Calculated properties

Formula, System, Method, Remark, "Reaction energy ΔE for passivation with a reservoir of N2 molecules (Fermi level in the middle of the silicon band gap, negative when exothermic) [eV]", "ΔE_rxn for passivation (NH3 in, 3/2 H2 out, E_F at Si midgap, neg. = exothermic) [eV]"
N-decorated V_O near the interface of HfO2/SiO2/Si(001), "a-SiO2, 0.1 Å from interface 1 = upper Si(001) surface in contact with SiO2", HISS, one site in one model; not checked against measurements, -0.43, 0.80